Calculated properties

Q: What does r²SCAN give for K₂CuH₃ in Cmce?
A: The mean Bader basin volume (K) is 22.4 Å³, the mean Bader basin volume (Cu) is 18.5 Å³ and the mean Bader basin volume (H) is 12.3 Å³.

Task: estimate the r²SCAN result for KNa2GaO3 in Pnma.
Answer: mean Bader basin volume (K) 19.3 Å³, mean Bader basin volume (Na) 8.7 Å³, mean Bader basin volume (Ga) 9.1 Å³ and mean Bader basin volume (O) 18.4 Å³